Formula, System, Method, Remark, Result
wurtzite Al0.75Sc0.25N:Zr with 6.25% cation-site substitution and 2.08% of cation sites vacant for charge compensation, "(0001)-oriented film at +1% biaxial strain, single Al32Sc12Zr3N48 special quasirandom structure", r²SCAN+rVV10, -, mean Born effective charge of aluminum at right angles to the c axis 2.65 e; mean BEC of Al along c 2.79 e; mean Born effective charge of scandium at right angles to the c axis 2.99 e; mean BEC of Sc along c 3.42 e; mean Born effective charge of zirconium at right angles to the c axis 3.86 e; mean BEC of Zr along c 4.67 e
O-doped wurtzite Al0.67Sc0.33N with O on 6.25% of anion sites and charge-compensating vacancies on 2.08% of cation sites, "zero pressure, one Al31Sc16N45O3 SQS", r²SCAN+rVV10, -, mean Born effective charge of aluminum at right angles to the c axis 2.63 e; mean BEC of Al along c 2.74 e; mean Born effective charge of scandium at right angles to the c axis 3.03 e; mean BEC of Sc along c 3.24 e; mean Born effective charge of nitrogen at right angles to the c axis -2.75 e; mean BEC of N along c -2.85 e
Pca2₁ Hf0.5Zr0.5O2 with Al on 3.12% and Ta on 3.12% of the cation sites, "zero pressure, one Hf15Zr15AlTaO64 SQS", r²SCAN+rVV10, -, Born effective charge Z* of Al (average) 3.50 e; Born effective charge Z* of Hf (average) 5.24 e; Born effective charge Z* of Zr (average) 5.31 e; Born effective charge Z* of Ta (average) 6.27 e; Born effective charge Z* of O (average) -2.63 e
wz-AlN with a cation-site Sc concentration of 12.5%, "zero pressure, one Al42Sc6N48 SQS", r²SCAN+rVV10, -, mean Born effective charge of aluminum at right angles to the c axis 2.57 e; mean BEC of Al along c 2.72 e; mean Born effective charge of scandium at right angles to the c axis 2.95 e; mean BEC of Sc along c 3.17 e; mean Born effective charge of nitrogen at right angles to the c axis -2.61 e; mean BEC of N along c -2.78 e
wurtzite Al0.67Sc0.33N co-doped with Si on 8.33% of cation sites and C on 8.33% of anion sites, "zero pressure, one Al28Sc16Si4C4N44 SQS", r²SCAN+rVV10, -, mean Born effective charge of aluminum at right angles to the c axis 2.65 e; mean BEC of Al along c 2.76 e; mean Born effective charge of scandium at right angles to the c axis 3.03 e; mean BEC of Sc along c 3.37 e; mean Born effective charge of silicon at right angles to the c axis 3.05 e; mean BEC of Si along c 3.17 e
"(Zn, Hf)-codoped w-AlN with Zn on 12.5% and Hf on 12.5% of cation sites", "zero pressure, one Al36Zn6Hf6N48 SQS", r²SCAN+rVV10, -, mean Born effective charge of aluminum at right angles to the c axis 2.61 e; mean BEC of Al along c 2.76 e; mean Born effective charge of hafnium at right angles to the c axis 3.56 e; mean BEC of Hf along c 4.13 e; mean Born effective charge of zinc at right angles to the c axis 1.81 e; mean BEC of Zn along c 1.95 e
wurtzite AlN with Mg on 18.8% of the cation sites and compensating vacancies on 6.25% of the N sites, "stress-free, one quasi-random Al39Mg9N45 cell", r²SCAN+rVV10, -, mean Born effective charge of aluminum at right angles to the c axis 2.48 e; mean BEC of Al along c 2.58 e; mean Born effective charge of magnesium at right angles to the c axis 1.77 e; mean BEC of Mg along c 2.06 e; mean Born effective charge of nitrogen at right angles to the c axis -2.50 e; mean BEC of N along c -2.65 e
monoclinic P21/c HfO2 co-doped with Al (6.25%) and Ta (6.25%) on the cation sublattice, "film constrained in plane to the (001) net of the polar phase, biaxially strained by 0%, own lowest-energy orientation, alloy modeled by one Hf28Al2Ta2O64 SQS", r²SCAN+rVV10, -, Born effective charge Z* of Al (average) 3.49 e; Born effective charge Z* of Hf (average) 5.12 e; Born effective charge Z* of Ta (average) 6.19 e; Born effective charge Z* of O (average) -2.54 e
wz-AlN with a cation-site Y concentration of 16.7%, "(0001)-oriented film at +3% biaxial strain, single Al40Y8N48 special quasirandom structure", r²SCAN+rVV10, -, mean Born effective charge of aluminum at right angles to the c axis 2.59 e; mean BEC of Al along c 2.74 e; mean Born effective charge of yttrium at right angles to the c axis 3.14 e; mean BEC of Y along c 3.50 e; mean Born effective charge of nitrogen at right angles to the c axis -2.68 e; mean BEC of N along c -2.87 e
"monoclinic Al:HfO2 (space group P21/c) with 6.25% Al on the cation sublattice, 1.56% compensating vacancies on the O sublattice and sequential dopant filling of adjacent cation layers perpendicular to the polar phase's c axis", unstrained Hf30Al2O63 supercell, r²SCAN+rVV10, -, Born effective charge Z* of Al (average) 3.29 e; Born effective charge Z* of Hf (average) 5.09 e; Born effective charge Z* of O (average) -2.53 e
wz-AlN with a cation-site Gd concentration of 33.3%, "(0001)-oriented film at -1% biaxial strain, single Al32Gd16N48 special quasirandom structure", r²SCAN+rVV10, -, mean Born effective charge of aluminum at right angles to the c axis 2.63 e; mean BEC of Al along c 2.74 e; mean Born effective charge of gadolinium at right angles to the c axis 3.23 e; mean BEC of Gd along c 3.35 e; mean Born effective charge of nitrogen at right angles to the c axis -2.83 e; mean BEC of N along c -2.94 e
wurtzite AlN with Mg on 8.33% of the cation sites and Ti on 8.33% of the cation sites, "(0001) film at 0% biaxial strain, one quasi-random Al40Mg4Ti4N48 cell", r²SCAN+rVV10, -, mean Born effective charge of aluminum at right angles to the c axis 2.58 e; mean BEC of Al along c 2.74 e; mean Born effective charge of magnesium at right angles to the c axis 1.82 e; mean BEC of Mg along c 2.12 e; mean Born effective charge of titanium at right angles to the c axis 3.40 e; mean BEC of Ti along c 3.86 e
"(Ca, Ti)-codoped w-AlN with Ca on 16.7% and Ti on 16.7% of cation sites", "(0001)-oriented film at +2% biaxial strain, single Al32Ca8Ti8N48 special quasirandom structure", r²SCAN+rVV10, -, mean Born effective charge of aluminum at right angles to the c axis 2.68 e; mean BEC of Al along c 2.81 e; mean Born effective charge of calcium at right angles to the c axis 2.17 e; mean BEC of Ca along c 2.30 e; mean Born effective charge of titanium at right angles to the c axis 3.38 e; mean BEC of Ti along c 3.65 e
wz-AlN with a cation-site La concentration of 4.17%, "zero pressure, one Al46La2N48 SQS", r²SCAN+rVV10, -, mean Born effective charge of aluminum at right angles to the c axis 2.55 e; mean BEC of Al along c 2.70 e; mean Born effective charge of lanthanum at right angles to the c axis 3.83 e; mean BEC of La along c 3.90 e; mean Born effective charge of nitrogen at right angles to the c axis -2.61 e; mean BEC of N along c -2.75 e
"(Zn, Ti)-codoped w-AlN with Zn on 8.33% and Ti on 8.33% of cation sites", "(0001)-oriented film at -3% biaxial strain, single Al40Zn4Ti4N48 special quasirandom structure", r²SCAN+rVV10, -, mean Born effective charge of aluminum at right angles to the c axis 2.59 e; mean BEC of Al along c 2.72 e; mean Born effective charge of zinc at right angles to the c axis 1.68 e; mean BEC of Zn along c 2.02 e; mean Born effective charge of titanium at right angles to the c axis 3.43 e; mean BEC of Ti along c 3.97 e
"wurtzite AlN with Y on 8.33% of the cation sites, with the dopants filling adjacent basal planes in turn", "stress-free, Al44Y4N48 cell", r²SCAN+rVV10, -, mean Born effective charge of aluminum at right angles to the c axis 2.56 e; mean BEC of Al along c 2.71 e; mean Born effective charge of yttrium at right angles to the c axis 3.25 e; mean BEC of Y along c 3.01 e; mean Born effective charge of nitrogen at right angles to the c axis -2.62 e; mean BEC of N along c -2.73 e
wurtzite Al0.67Sc0.33N with Ga on 16.7% of the cation sites, "(0001) film at +2% biaxial strain, one quasi-random Al24Sc16Ga8N48 cell", r²SCAN+rVV10, -, mean Born effective charge of aluminum at right angles to the c axis 2.66 e; mean BEC of Al along c 2.77 e; mean Born effective charge of scandium at right angles to the c axis 3.00 e; mean BEC of Sc along c 3.37 e; mean Born effective charge of gallium at right angles to the c axis 2.69 e; mean BEC of Ga along c 2.92 e
wurtzite AlN:Hf with 12.5% cation-site substitution and 4.17% of cation sites vacant for charge compensation, "zero pressure, one Al40Hf6N48 SQS", r²SCAN+rVV10, -, mean Born effective charge of aluminum at right angles to the c axis 2.59 e; mean BEC of Al along c 2.76 e; mean Born effective charge of hafnium at right angles to the c axis 3.55 e; mean BEC of Hf along c 4.13 e; mean Born effective charge of nitrogen at right angles to the c axis -2.61 e; mean BEC of N along c -2.81 e
wurtzite Al0.75Sc0.25N with Ga on 8.33% of the cation sites, "(0001) film at +3% biaxial strain, one quasi-random Al32Sc12Ga4N48 cell", r²SCAN+rVV10, -, mean Born effective charge of aluminum at right angles to the c axis 2.63 e; mean BEC of Al along c 2.80 e; mean Born effective charge of gallium at right angles to the c axis 2.69 e; mean BEC of Ga along c 2.85 e; mean Born effective charge of scandium at right angles to the c axis 2.96 e; mean BEC of Sc along c 3.38 e
ZrO2 in the tetragonal P42/nmc structure with Al replacing 12.5% of the cations and F replacing 6.25% of the anions, "zero pressure, one Zr28Al4O60F4 SQS", r²SCAN+rVV10, "the tetragonal cell is distorted, and is tetragonal only on average", Born effective charge Z* of Al (average) 3.32 e; Born effective charge Z* of Zr (average) 5.29 e; Born effective charge Z* of O (average) -2.59 e; Born effective charge Z* of F (average) -1.49 e
"(Zn, Ge)-codoped w-AlN with Zn on 12.5% and Ge on 12.5% of cation sites", "zero pressure, one Al36Zn6Ge6N48 SQS", r²SCAN+rVV10, -, mean Born effective charge of aluminum at right angles to the c axis 2.58 e; mean BEC of Al along c 2.71 e; mean Born effective charge of germanium at right angles to the c axis 3.06 e; mean BEC of Ge along c 3.22 e; mean Born effective charge of zinc at right angles to the c axis 1.78 e; mean BEC of Zn along c 1.94 e
"(Mg, Si)-codoped w-AlN with Mg on 16.7% and Si on 16.7% of cation sites", "(0001)-oriented film at -3% biaxial strain, single Al32Mg8Si8N48 special quasirandom structure", r²SCAN+rVV10, -, mean Born effective charge of aluminum at right angles to the c axis 2.54 e; mean BEC of Al along c 2.68 e; mean Born effective charge of magnesium at right angles to the c axis 1.82 e; mean BEC of Mg along c 1.93 e; mean Born effective charge of silicon at right angles to the c axis 3.08 e; mean BEC of Si along c 3.19 e
wurtzite AlN with Hf on 6.25% of the cation sites and compensating vacancies on 2.08% of the cation sites, "(0001) film at -1% biaxial strain, one quasi-random Al44Hf3N48 cell", r²SCAN+rVV10, -, mean Born effective charge of aluminum at right angles to the c axis 2.56 e; mean BEC of Al along c 2.70 e; mean Born effective charge of hafnium at right angles to the c axis 3.51 e; mean BEC of Hf along c 3.97 e; mean Born effective charge of nitrogen at right angles to the c axis -2.56 e; mean BEC of N along c -2.72 e
"polar orthorhombic (Pca21) ZrO2 with Al on 12.5% of the cation sites and compensating vacancies on 3.12% of the O sites, with the dopants filling adjacent cation planes in turn, normal to the polar phase's b axis", "stress-free, Zr28Al4O62 cell", r²SCAN+rVV10, the polar phase is strongly distorted, Born effective charge Z* of Al (average) 3.28 e; Born effective charge Z* of Zr (average) 5.27 e; Born effective charge Z* of O (average) -2.59 e
"(Ga, Y)-codoped w-AlN with Ga on 12.5% and Y on 12.5% of cation sites", "zero pressure, one Al36Ga6Y6N48 SQS", r²SCAN+rVV10, -, mean Born effective charge of aluminum at right angles to the c axis 2.58 e; mean BEC of Al along c 2.71 e; mean Born effective charge of yttrium at right angles to the c axis 3.20 e; mean BEC of Y along c 3.32 e; mean Born effective charge of gallium at right angles to the c axis 2.60 e; mean BEC of Ga along c 2.79 e
wurtzite AlN with Sc on 25% of the cation sites, "(0001) film at +2% biaxial strain, one quasi-random Al36Sc12N48 cell", r²SCAN+rVV10, -, mean Born effective charge of aluminum at right angles to the c axis 2.62 e; mean BEC of Al along c 2.78 e; mean Born effective charge of scandium at right angles to the c axis 2.96 e; mean BEC of Sc along c 3.33 e; mean Born effective charge of nitrogen at right angles to the c axis -2.70 e; mean BEC of N along c -2.91 e
wz-Al0.75Sc0.25N with a cation-site Lu concentration of 4.17%, "zero pressure, one Al34Sc12Lu2N48 SQS", r²SCAN+rVV10, -, mean Born effective charge of aluminum at right angles to the c axis 2.62 e; mean BEC of Al along c 2.72 e; mean Born effective charge of scandium at right angles to the c axis 3.00 e; mean BEC of Sc along c 3.27 e; mean Born effective charge of lutetium at right angles to the c axis 2.91 e; mean BEC of Lu along c 3.13 e
Al-doped tetragonal (P42/nmc) HfO2 with Al on 12.5% of cation sites and compensating vacancies on 3.12% of O sites, "zero pressure, one Hf28Al4O62 SQS", r²SCAN+rVV10, "the tetragonal cell is distorted, and is tetragonal only on average", Born effective charge Z* of Al (average) 3.11 e; Born effective charge Z* of Hf (average) 5.11 e; Born effective charge Z* of O (average) -2.51 e
wurtzite AlN with Si on 18.8% of the cation sites and compensating vacancies on 6.25% of the cation sites, "stress-free, one quasi-random Al36Si9N48 cell", r²SCAN+rVV10, -, mean Born effective charge of aluminum at right angles to the c axis 2.57 e; mean BEC of Al along c 2.74 e; mean Born effective charge of silicon at right angles to the c axis 3.07 e; mean BEC of Si along c 3.14 e; mean Born effective charge of nitrogen at right angles to the c axis -2.50 e; mean BEC of N along c -2.64 e
"tetragonal (P42/nmc) HfO2 with Al on 12.5% of the cation sites and compensating vacancies on 3.12% of the O sites, with the dopants clustered on neighbouring sites", "stress-free, Hf28Al4O62 cell", r²SCAN+rVV10, "the tetragonal cell is distorted, and is tetragonal only on average", Born effective charge Z* of Al (average) 3.14 e; Born effective charge Z* of Hf (average) 5.10 e; Born effective charge Z* of O (average) -2.51 e
"(Zn, Hf)-codoped w-AlN with Zn on 8.33% and Hf on 8.33% of cation sites", "(0001)-oriented film at 0% biaxial strain, single Al40Zn4Hf4N48 special quasirandom structure", r²SCAN+rVV10, -, mean Born effective charge of aluminum at right angles to the c axis 2.58 e; mean BEC of Al along c 2.73 e; mean Born effective charge of zinc at right angles to the c axis 1.80 e; mean BEC of Zn along c 1.98 e; mean Born effective charge of hafnium at right angles to the c axis 3.51 e; mean BEC of Hf along c 4.19 e
wurtzite-type AlN, "film orientation (0001), biaxial strain ε = -3%", r²SCAN+rVV10, -, mean Born effective charge of aluminum at right angles to the c axis 2.52 e; mean BEC of Al along c 2.66 e; mean Born effective charge of nitrogen at right angles to the c axis -2.52 e; mean BEC of N along c -2.66 e